According to r2SCAN, PdBe4Zn in P63mc has a minimum plasma energy ħω_p over all directions of 1.86 eV, a plasma frequency maximized over polarization directions of 2.19 eV, a √⟨v_F²⟩ of 3.00 10⁵ m/s, a resistivity scaling figure of merit ρ0 × λ of 50.3 10⁻¹⁶ Ω m², a (ρλ)_min (best transport axis) of 42.0 10⁻¹⁶ Ω m² and a (ρλ)_max (worst axis) of 55.8 10⁻¹⁶ Ω m².

At the r2SCAN level, GaVZr in Cmcm shows a minimum plasma energy ħω_p over all directions of 2.41 eV, a plasma frequency maximized over polarization directions of 2.51 eV, a Fermi velocity of 2.20 10⁵ m/s, a resistivity scaling figure of merit ρ0 × λ of 19.7 10⁻¹⁶ Ω m², a (ρλ)_min (best transport axis) of 18.7 10⁻¹⁶ Ω m² and a (ρλ)_max (worst axis) of 20.8 10⁻¹⁶ Ω m².

At the r2SCAN level, CuSe2 in Pnnm shows a minimum plasma energy ħω_p over all directions of 4.22 eV, a plasma frequency maximized over polarization directions of 5.28 eV, a √⟨v_F²⟩ of 6.00 10⁵ m/s, a resistivity scaling figure of merit ρ0 × λ of 13.6 10⁻¹⁶ Ω m², a (ρλ)_min (best transport axis) of 11.2 10⁻¹⁶ Ω m² and a (ρλ)_max (worst axis) of 16.2 10⁻¹⁶ Ω m².

According to PBE, half-Heusler FeSbTi has a minimum plasma energy ħω_p over all directions of 2.76 eV, a plasma frequency maximized over polarization directions of 2.76 eV, a √⟨v_F²⟩ of 2.61 10⁵ m/s, a resistivity scaling figure of merit ρ0 × λ of 17.6 10⁻¹⁶ Ω m², a (ρλ)_min (best transport axis) of 17.6 10⁻¹⁶ Ω m² and a (ρλ)_max (worst axis) of 17.6 10⁻¹⁶ Ω m².

At the r2SCAN+rVV10 level, Na3Cu4Se4 in C2/m shows a minimum plasma energy ħω_p over all directions of 0.30 eV, a plasma frequency maximized over polarization directions of 3.97 eV, a √⟨v_F²⟩ of 3.58 10⁵ m/s, a resistivity scaling figure of merit ρ0 × λ of 37.1 10⁻¹⁶ Ω m², a (ρλ)_min (best transport axis) of 12.7 10⁻¹⁶ Ω m² and a transport spin polarisation Pt (negative for minority spin) of 0.0 %.

At the r2SCAN level, Ge2Li11Si2 in C2/m shows a minimum plasma energy ħω_p over all directions of 1.56 eV, a plasma frequency maximized over polarization directions of 4.30 eV, a √⟨v_F²⟩ of 5.40 10⁵ m/s, a resistivity scaling figure of merit ρ0 × λ of 31.2 10⁻¹⁶ Ω m², a (ρλ)_min (best transport axis) of 16.7 10⁻¹⁶ Ω m² and a (ρλ)_max (worst axis) of 94.7 10⁻¹⁶ Ω m².

At the r2SCAN+rVV10 level, Ba2BiSb2 in Immm shows a minimum plasma energy ħω_p over all directions of 0.92 eV, a plasma frequency maximized over polarization directions of 5.66 eV, a √⟨v_F²⟩ of 6.71 10⁵ m/s, a resistivity scaling figure of merit ρ0 × λ of 27.4 10⁻¹⁶ Ω m², a (ρλ)_min (best transport axis) of 12.8 10⁻¹⁶ Ω m² and a (ρλ)_max (worst axis) of 249.3 10⁻¹⁶ Ω m².

According to r2SCAN, Pt3InH in Pm-3m has a minimum plasma energy ħω_p over all directions of 1.68 eV, a plasma frequency maximized over polarization directions of 1.68 eV, a √⟨v_F²⟩ of 2.82 10⁵ m/s, a resistivity scaling figure of merit ρ0 × λ of 57.2 10⁻¹⁶ Ω m², a (ρλ)_min (best transport axis) of 57.2 10⁻¹⁶ Ω m² and a (ρλ)_max (worst axis) of 57.2 10⁻¹⁶ Ω m².

According to PBE, Ni4Re in I4/m has a minimum plasma energy ħω_p over all directions of 2.60 eV, a plasma frequency maximized over polarization directions of 3.39 eV, a √⟨v_F²⟩ of 2.51 10⁵ m/s, a resistivity scaling figure of merit ρ0 × λ of 16.4 10⁻¹⁶ Ω m², a (ρλ)_min (best transport axis) of 11.9 10⁻¹⁶ Ω m² and a (ρλ)_max (worst axis) of 20.2 10⁻¹⁶ Ω m².

According to r2SCAN, CrB-type SiSr in Cmcm has a minimum plasma energy ħω_p over all directions of 1.39 eV, a plasma frequency maximized over polarization directions of 3.00 eV, a √⟨v_F²⟩ of 4.45 10⁵ m/s, a resistivity scaling figure of merit ρ0 × λ of 45.2 10⁻¹⁶ Ω m², a (ρλ)_min (best transport axis) of 27.9 10⁻¹⁶ Ω m² and a (ρλ)_max (worst axis) of 95.3 10⁻¹⁶ Ω m².

According to r2SCAN+rVV10, ITeZr in Pmmn has a minimum plasma energy ħω_p over all directions of 0.68 eV, a plasma frequency maximized over polarization directions of 4.97 eV, a √⟨v_F²⟩ of 5.48 10⁵ m/s, a resistivity scaling figure of merit ρ0 × λ of 25.0 10⁻¹⁶ Ω m², a (ρλ)_min (best transport axis) of 12.0 10⁻¹⁶ Ω m² and a (ρλ)_max (worst axis) of 435.5 10⁻¹⁶ Ω m².

At the r2SCAN+rVV10 level, CaTe3Y2 in Immm shows a minimum plasma energy ħω_p over all directions of 3.64 eV, a plasma frequency maximized over polarization directions of 4.72 eV, a √⟨v_F²⟩ of 6.94 10⁵ m/s, a resistivity scaling figure of merit ρ0 × λ of 18.7 10⁻¹⁶ Ω m², a (ρλ)_min (best transport axis) of 16.5 10⁻¹⁶ Ω m² and a (ρλ)_max (worst axis) of 24.4 10⁻¹⁶ Ω m².

According to PBEsol, CaTc2P2 in I4/mmm has a minimum plasma energy ħω_p over all directions of 2.26 eV, a plasma frequency maximized over polarization directions of 4.55 eV, a √⟨v_F²⟩ of 3.79 10⁵ m/s, a resistivity scaling figure of merit ρ0 × λ of 12.9 10⁻¹⁶ Ω m², a (ρλ)_min (best transport axis) of 9.7 10⁻¹⁶ Ω m² and a (ρλ)_max (worst axis) of 37.0 10⁻¹⁶ Ω m².

According to r2SCAN, NaPPd in P2_13 has a minimum plasma energy ħω_p over all directions of 2.74 eV, a plasma frequency maximized over polarization directions of 2.74 eV, a √⟨v_F²⟩ of 5.30 10⁵ m/s, a resistivity scaling figure of merit ρ0 × λ of 34.9 10⁻¹⁶ Ω m², a (ρλ)_min (best transport axis) of 34.9 10⁻¹⁶ Ω m² and a (ρλ)_max (worst axis) of 34.9 10⁻¹⁶ Ω m².

At the r2SCAN level, C54 TiSi2 in Fddd shows a minimum plasma energy ħω_p over all directions of 5.12 eV, a plasma frequency maximized over polarization directions of 5.45 eV, a √⟨v_F²⟩ of 6.53 10⁵ m/s, a resistivity scaling figure of merit ρ0 × λ of 12.1 10⁻¹⁶ Ω m², a (ρλ)_min (best transport axis) of 10.7 10⁻¹⁶ Ω m² and a (ρλ)_max (worst axis) of 13.8 10⁻¹⁶ Ω m².

At the PBE level, C3I7Y6 in Cm shows a minimum plasma energy ħω_p over all directions of 0.10 eV, a plasma frequency maximized over polarization directions of 1.94 eV, a √⟨v_F²⟩ of 2.79 10⁵ m/s, a resistivity scaling figure of merit ρ0 × λ of 118.1 10⁻¹⁶ Ω m², a (ρλ)_min (best transport axis) of 40.2 10⁻¹⁶ Ω m² and a transport spin polarisation Pt (negative for minority spin) of 0.0 %.

At the PBEsol level, Cu4LaOP in Cmcm shows a minimum plasma energy ħω_p over all directions of 0.39 eV, a plasma frequency maximized over polarization directions of 4.70 eV, a √⟨v_F²⟩ of 5.41 10⁵ m/s, a resistivity scaling figure of merit ρ0 × λ of 23.8 10⁻¹⁶ Ω m², a (ρλ)_min (best transport axis) of 13.9 10⁻¹⁶ Ω m² and a (ρλ)_max (worst axis) of 880.2 10⁻¹⁶ Ω m².

At the r2SCAN level, BaCu2Al in R-3m shows a minimum plasma energy ħω_p over all directions of 2.35 eV, a plasma frequency maximized over polarization directions of 6.08 eV, a √⟨v_F²⟩ of 6.98 10⁵ m/s, a resistivity scaling figure of merit ρ0 × λ of 14.4 10⁻¹⁶ Ω m², a (ρλ)_min (best transport axis) of 10.7 10⁻¹⁶ Ω m² and a (ρλ)_max (worst axis) of 46.4 10⁻¹⁶ Ω m².

According to r2SCAN, AsCHf2 in P6_3/mmc has a minimum plasma energy ħω_p over all directions of 2.52 eV, a plasma frequency maximized over polarization directions of 5.22 eV, a √⟨v_F²⟩ of 5.13 10⁵ m/s, a resistivity scaling figure of merit ρ0 × λ of 13.1 10⁻¹⁶ Ω m², a (ρλ)_min (best transport axis) of 9.8 10⁻¹⁶ Ω m² and a (ρλ)_max (worst axis) of 39.5 10⁻¹⁶ Ω m².

At the r2SCAN level, Ge3InSr4 in Pmm2 shows a minimum plasma energy ħω_p over all directions of 0.56 eV, a plasma frequency maximized over polarization directions of 3.05 eV, a √⟨v_F²⟩ of 5.23 10⁵ m/s, a resistivity scaling figure of merit ρ0 × λ of 51.9 10⁻¹⁶ Ω m², a (ρλ)_min (best transport axis) of 27.2 10⁻¹⁶ Ω m² and a (ρλ)_max (worst axis) of 740.5 10⁻¹⁶ Ω m².

According to PBEsol, As3Ba2Mo3 in P-6m2 has a minimum plasma energy ħω_p over all directions of 1.01 eV, a plasma frequency maximized over polarization directions of 2.59 eV, a √⟨v_F²⟩ of 4.26 10⁵ m/s, a resistivity scaling figure of merit ρ0 × λ of 74.9 10⁻¹⁶ Ω m², a (ρλ)_min (best transport axis) of 34.6 10⁻¹⁶ Ω m² and a (ρλ)_max (worst axis) of 180.2 10⁻¹⁶ Ω m².

At the PBEsol level, B4NdRh2Ru2 in P-4 shows a minimum plasma energy ħω_p over all directions of 1.26 eV, a plasma frequency maximized over polarization directions of 3.49 eV, a √⟨v_F²⟩ of 1.99 10⁵ m/s, a resistivity scaling figure of merit ρ0 × λ of 22.4 10⁻¹⁶ Ω m², a (ρλ)_min (best transport axis) of 10.5 10⁻¹⁶ Ω m² and a (ρλ)_max (worst axis) of 51.0 10⁻¹⁶ Ω m².

According to r2SCAN, BiNb3 in Pm-3n has a minimum plasma energy ħω_p over all directions of 2.10 eV, a plasma frequency maximized over polarization directions of 2.10 eV, a √⟨v_F²⟩ of 3.09 10⁵ m/s, a resistivity scaling figure of merit ρ0 × λ of 36.9 10⁻¹⁶ Ω m², a (ρλ)_min (best transport axis) of 36.9 10⁻¹⁶ Ω m² and a (ρλ)_max (worst axis) of 36.9 10⁻¹⁶ Ω m².

At the PBEsol level, H4HfMg in R-3m shows a minimum plasma energy ħω_p over all directions of 1.54 eV, a plasma frequency maximized over polarization directions of 5.39 eV, a √⟨v_F²⟩ of 7.35 10⁵ m/s, a resistivity scaling figure of merit ρ0 × λ of 18.0 10⁻¹⁶ Ω m², a (ρλ)_min (best transport axis) of 12.5 10⁻¹⁶ Ω m² and a (ρλ)_max (worst axis) of 157.6 10⁻¹⁶ Ω m².